Compound; Symmetry; Case; Functional; Remark; Maximum zone-center phonon frequency (no LO-TO splitting) [1/cm]
Sc4HfTiIn6; I4/mmm; +1.5% biaxial strain in the (001) plane; PET-OMat-S (machine-learned potential); without LO-TO splitting; 229